DFT results

* InAs [F-43m], coherent twin boundary on (111), a rotation twin, under 3% tensile strain along the plane's normal, counting the work against that constant stress: DFT (r2SCAN) expansion normal to the fault 0.001 Å, step in an electron's potential energy across the fault (going towards the cation face) 0.008 eV
* cubic beryllium telluride (BeTe) [F-43m, No. 216], coherent (111) twin boundary, ortho-twin: DFT (r2SCAN) expansion normal to the fault 0.019 Å, step in an electron's potential energy across the fault (going towards the cation face) -0.021 eV
* hexagonal titanium (Ti) [P63/mmc, No. 194], growth-type intrinsic stacking fault (I1) on (0001): DFT (r2SCAN) (remark: rough) expansion normal to the fault 0.05 Å
* SiC [F-43m], coherent twin boundary on (111), a rotation twin, with 2×10²⁰ free electrons per cm³: DFT (r2SCAN) expansion normal to the fault 0.008 Å
* cubic zinc(II) sulfide (ZnS) [F-43m, No. 216], coherent (111) twin boundary, rotational twin, out-of-plane strain of −3%, with the work done against the resulting stress, held constant, included: DFT (r2SCAN) expansion normal to the fault 0.013 Å, step in an electron's potential energy across the fault (going towards the cation face) 0.015 eV
* intrinsic (111) stacking fault in a random A1-type Au0.917Ni0.083 solid solution, unsegregated: DFT (r2SCAN) (remark: rough) expansion normal to the fault 0.05 Å
* cubic gallium monophosphide (GaP) [F-43m, No. 216], antiphase boundary with (110) as its boundary plane, after lateral sliding from ideal registry, at −3% strain along the plane normal, accounting for work done against the constant load: DFT (r2SCAN) expansion normal to the fault 0.018 Å
* Au [Fm-3m], intrinsic stacking fault on (111), under 2% tensile biaxial strain in the plane: DFT (r2SCAN) (remark: rough) expansion normal to the fault 0.06 Å
* cubic elemental silicon (Si) [Fd-3m, No. 227], intrinsic stacking fault (ISF) on (111), in a short simulation cell: DFT (r2SCAN) expansion normal to the fault 0.039 Å
* BN [F-43m], coherent twin boundary on (111), a rotation twin, with 2×10²⁰ free electrons per cm³: DFT (r2SCAN) expansion normal to the fault 0.019 Å
* hexagonal indium mononitride (InN) [P63mc, No. 186], (0001) I2 intrinsic stacking fault, 2% in-plane biaxial compression: DFT (r2SCAN) expansion normal to the fault 0.025 Å, step in an electron's potential energy across the fault (going towards the cation face) -0.134 eV
* cubic Cu3Au [Pm-3m, No. 221], coherent (111) twin boundary, 2% in-plane biaxial compression: DFT (r2SCAN) (remark: rough) expansion normal to the fault 0.01 Å
* Al3Sc [Pm-3m], coherent twin boundary on (111): DFT (r2SCAN) (remark: rough) expansion normal to the fault -0.05 Å
* cubic boron monoarsenide (BAs) [F-43m, No. 216], coherent (111) twin boundary, rotation-type twin, free-carrier density 2×10²⁰ e⁻/cm³: DFT (r2SCAN) expansion normal to the fault 0.019 Å
* hexagonal zirconium (Zr) [P63/mmc, No. 194], growth-type intrinsic stacking fault (I1) on (0001): DFT (r2SCAN) (remark: rough) expansion normal to the fault 0.03 Å
* cubic iridium (Ir) [Fm-3m, No. 225], intrinsic stacking fault (ISF) on (111), in a short simulation cell: DFT (r2SCAN) (remark: rough) expansion normal to the fault 0.00 Å
* cubic indium monophosphide (InP) [F-43m, No. 216], coherent (111) twin boundary, twin of rotation type, equibiaxial in-plane tensile strain of 2%: DFT (r2SCAN) expansion normal to the fault 0.013 Å, step in an electron's potential energy across the fault (going towards the cation face) 0.025 eV
* GaAs [F-43m], antiphase boundary on (112), after sliding sideways from the ideal structure, mean of two inequivalent boundaries: DFT (r2SCAN) expansion normal to the fault 0.051 Å
* cubic cobalt monoaluminide (CoAl) [Pm-3m, No. 221], antiphase boundary with (110) as its boundary plane, 1/2[1-11] shift, relaxed sideways from the ideal position, strained 3% in tension perpendicular to the fault, work against the constant load included: DFT (r2SCAN) (remark: rough) expansion normal to the fault 0.19 Å
* cubic carbon (C) [Fd-3m, No. 227], intrinsic stacking fault (ISF) on (111): DFT (r2SCAN) expansion normal to the fault 0.058 Å
* cubic elemental ruthenium (Ru) [Fm-3m, No. 225], intrinsic stacking fault (ISF) on (111), 2% in-plane biaxial compression: DFT (r2SCAN) (remark: rough) expansion normal to the fault -0.09 Å
* half-slipped configuration for 1/6[11-2] slip on (111) in a random fcc Ag0.5Au0.5 alloy, unsegregated: DFT (r2SCAN) (remark: rough) expansion normal to the fault 0.08 Å
* cubic gallium mononitride (GaN) [F-43m, No. 216], three-layer twin on (111), both interfaces combined: DFT (r2SCAN) expansion normal to the fault -0.01 Å, step in an electron's potential energy across the fault (going towards the cation face) 0.177 eV
* half-slipped configuration for 1/6[11-2] slip on (111) in a random fcc Cu0.917Ga0.083 alloy, unsegregated: DFT (r2SCAN) (remark: rough) expansion normal to the fault 0.05 Å
* the midpoint of the slip by 1/6[11-2] on (111) in a random fcc Ir0.75Pt0.25 alloy, without segregation: DFT (r2SCAN) (remark: rough) expansion normal to the fault 0.07 Å
* cubic boron monophosphide (BP) [F-43m, No. 216], coherent (111) twin boundary, ortho-twin: DFT (r2SCAN) expansion normal to the fault 0.024 Å, step in an electron's potential energy across the fault (going towards the cation face) -0.046 eV
* cubic Cu3Pd [Pm-3m, No. 221], antiphase boundary with (111) as its boundary plane, R = 1/2[1-10]: DFT (r2SCAN) (remark: rough) expansion normal to the fault -0.01 Å
* hexagonal osmium (Os) [P63/mmc, No. 194], growth-type intrinsic stacking fault (I1) on (0001), 3% compressive strain normal to the plane, including the work done against the constant normal stress: DFT (r2SCAN) (remark: rough) expansion normal to the fault 0.04 Å
* half-slipped configuration for 1/6[11-2] slip on (111) in a random fcc Ag0.75Pd0.25 alloy, unsegregated: DFT (r2SCAN) (remark: rough) expansion normal to the fault 0.06 Å
* random substitutional bcc W0.5Mo0.5 alloy at the midpoint of the (110) GSFE curve for slip vector 1/2[1-11], unsegregated: DFT (r2SCAN) (remark: rough) expansion normal to the fault 0.19 Å
* CdTe [F-43m], antiphase boundary on (110), after sliding sideways from the ideal structure, with 2×10²⁰ free electrons per cm³: DFT (r2SCAN) expansion normal to the fault 0.144 Å
* hexagonal cadmium(II) selenide (CdSe) [P63mc, No. 186], (0001) lamella of four cubic-stacked layers, both interfaces combined: DFT (r2SCAN) expansion normal to the fault 0.004 Å, step in an electron's potential energy across the fault (going towards the cation face) -0.108 eV